Ca4Pd3Ag in P4/mmm | r2SCAN | shear modulus 25.1 GPa | Young's modulus 65.5 GPa | Poisson ratio 0.30 | density 5.46 g/cm³ | hydrostatic bulk modulus 55.6 GPa | universal anisotropy index 0.00
Y7Al in Fm-3m | r2SCAN | shear modulus 24.5 GPa | Young's modulus 61.7 GPa | Poisson ratio 0.26 | density 4.38 g/cm³ | hydrostatic bulk modulus 42.4 GPa | universal anisotropy index 1.5
CaBi3Ru4O14 in C2 | r2SCAN | shear modulus 88.0 GPa | Young's modulus 221 GPa | Poisson ratio 0.25 | density 7.90 g/cm³ | hydrostatic bulk modulus 150 GPa | universal anisotropy index 0.05
Pd2PtBi6 in P-31m | r²SCAN+rVV10 | shear modulus 25.1 GPa | Young's modulus 68.4 GPa | Poisson ratio 0.36 | density 11.5 g/cm³ | hydrostatic bulk modulus 81.1 GPa | universal anisotropy index 1.8
Ta3V3Rh2 in R32 | r2SCAN | shear modulus 112 GPa | Young's modulus 291 GPa | Poisson ratio 0.29 | density 12.3 g/cm³ | hydrostatic bulk modulus 233 GPa | universal anisotropy index 0.42
Dy2Al3Ge4 in Cmce | r2SCAN | shear modulus 42.7 GPa | Young's modulus 109 GPa | Poisson ratio 0.28 | density 6.73 g/cm³ | hydrostatic bulk modulus 81.9 GPa | universal anisotropy index 0.63
La2IrPdP2O2 in P-4m2 | r2SCAN | shear modulus 38.2 GPa | Young's modulus 102 GPa | Poisson ratio 0.33 | density 7.82 g/cm³ | hydrostatic bulk modulus 99.4 GPa | universal anisotropy index 0.61
YNiRh4Ga2 in P4/mmm | r2SCAN | shear modulus 69.7 GPa | Young's modulus 185 GPa | Poisson ratio 0.33 | density 9.89 g/cm³ | hydrostatic bulk modulus 180 GPa | universal anisotropy index 0.09
Ba2SnP2 in P21/c | r²SCAN+rVV10 | shear modulus 22.4 GPa | Young's modulus 56.3 GPa | Poisson ratio 0.26 | density 4.80 g/cm³ | hydrostatic bulk modulus 38.8 GPa | universal anisotropy index 1.3
Ni3AuN in Pm-3m | r2SCAN | shear modulus 70.9 GPa | Young's modulus 192 GPa | Poisson ratio 0.36 | density 11.7 g/cm³ | hydrostatic bulk modulus 223 GPa | universal anisotropy index 0.16
Sc4GeSiN2 in P-6m2 | r2SCAN | shear modulus 91.2 GPa | Young's modulus 223 GPa | Poisson ratio 0.22 | density 4.22 g/cm³ | hydrostatic bulk modulus 132 GPa | universal anisotropy index 0.03
Al11O15N in P1 | r2SCAN | shear modulus 128 GPa | Young's modulus 322 GPa | Poisson ratio 0.26 | density 3.69 g/cm³ | hydrostatic bulk modulus 219 GPa | universal anisotropy index 0.77